InAs0.0625P0.9375/In0.8125Ga0.1875P heterojunction, strained to InP (001) by HSE06 + spin-orbit coupling → electron barrier from InAs0.0625P0.9375 into In0.8125Ga0.1875P 0.083 eV, hole barrier from InAs0.0625P0.9375 into In0.8125Ga0.1875P -0.024 eV, calculated energy gap of InAs0.0625P0.9375 1.309 eV, calculated energy gap of In0.8125Ga0.1875P 1.368 eV
Si0.46875Ge0.53125/Ge heterojunction, strained to Ge (001) by HSE06 + spin-orbit coupling → electron barrier from Si0.46875Ge0.53125 into Ge 0.305 eV, hole barrier from Si0.46875Ge0.53125 into Ge -0.270 eV, calculated energy gap of Si0.46875Ge0.53125 0.681 eV, calculated energy gap of Ge 0.716 eV
In0.5625Ga0.4375As/In0.8125Ga0.1875P heterojunction, strained to InP (001) by HSE06 + spin-orbit coupling → electron barrier from In0.5625Ga0.4375As into In0.8125Ga0.1875P 0.383 eV, hole barrier from In0.5625Ga0.4375As into In0.8125Ga0.1875P 0.384 eV, calculated energy gap of In0.5625Ga0.4375As 0.601 eV, calculated energy gap of In0.8125Ga0.1875P 1.368 eV
Hg0.5Zn0.5Se/MgS0.1875Se0.8125 on InP(001) by HSE06 + spin-orbit coupling → electron barrier from Hg0.5Zn0.5Se into MgS0.1875Se0.8125 1.580 eV, hole barrier from Hg0.5Zn0.5Se into MgS0.1875Se0.8125 1.181 eV, calculated energy gap of Hg0.5Zn0.5Se 0.845 eV, calculated energy gap of MgS0.1875Se0.8125 3.606 eV